How well do first-principles methods describe Ba2YNbO6 (Fm-3m)?

Density: calculated: r2SCAN 6.06 g/cm³; r2SCAN+rVV10 6.12 g/cm³; PBE 5.959 g/cm³; HSE06 6.11 g/cm³; r2SCANh 6.1 g/cm³; PBEsol 6.171 g/cm³ | measured: 6.11 g/cm³